CsAgBeCl4 [P21/m] by HSE06 => computed electronic band gap 5.05 eV
InAlSe$_{3}$ [C2/m, monoclinic] by HSE06 => computed electronic band gap 1.66 eV
MgAg$_{4}$Bi [F$\bar{4}$3m, cubic] by r2SCAN => computed electronic band gap 0.00 eV
Li2UPu3S6 [C2/m] by HSE06 => computed electronic band gap 0.00 eV
Li$_{6}$Ir$_{2}$O$_{7}$ [P$\bar{1}$, triclinic] by HSE06 => computed electronic band gap 1.39 eV
CrNi$_{3}$Pt$_{12}$ [P4/mmm, tetragonal] by r2SCAN => computed electronic band gap 0.00 eV
CuMg30ZnO32 [P4/mmm] by r2SCAN => computed electronic band gap 0.71 eV
TlV$_{2}$SbO$_{8}$ [Pnma, orthorhombic] by HSE06 => computed electronic band gap 4.15 eV
Ba$_{2}$CeNbO$_{6}$ [I4/m, tetragonal] by HSE06 => computed electronic band gap 2.00 eV
WPd$_{5}$Cu$_{4}$ [P4/mmm, tetragonal] by r2SCAN => computed electronic band gap 0.00 eV
Ce$_{2}$Y$_{3}$PuS$_{6}$ [C2/m, monoclinic] by r2SCAN => computed electronic band gap 0.00 eV
C15H12N4 [P-1] by HSE06 => computed electronic band gap 4.49 eV
K2Zn3F8 [C2/m] by HSE06 => computed electronic band gap 6.68 eV
Sr$_{2}$Pd$_{3}$Sn [R$\bar{3}$m, rhombohedral] by HSE06 => computed electronic band gap 0.00 eV
Fr$_{2}$CdFe(CN)$_{6}$ [Fm$\bar{3}$m, cubic] by HSE06 => computed electronic band gap 5.45 eV
BaCuRuF$_{7}$ [Cc, monoclinic] by HSE06 => computed electronic band gap 2.65 eV
1T-MnSe$_{2}$ by HSE06 => computed electronic band gap 0.00 eV
PbS$_{3}$O$_{10}$ [Pbcn, orthorhombic] by HSE06 => computed electronic band gap 6.72 eV
NaLiSr2H6 [Fm-3m] by HSE06 => computed electronic band gap 2.69 eV
Ca2Pb3(AsO4)3Cl [P63/m] by HSE06 => computed electronic band gap 4.71 eV
Ba$_{2}$Zn$_{2}$Sn$_{3}$ [Cmcm, orthorhombic] by r2SCAN => computed electronic band gap 0.00 eV
Tl4CdPu3O12 [Im-3m] by r2SCAN => computed electronic band gap 0.42 eV
Cl6Cu2Ru [R-3] by HSE06 => computed electronic band gap 0.70 eV
Gd$_{2}$Rh$_{2}$Pb [Cmmm, orthorhombic] by r2SCAN => computed electronic band gap 0.00 eV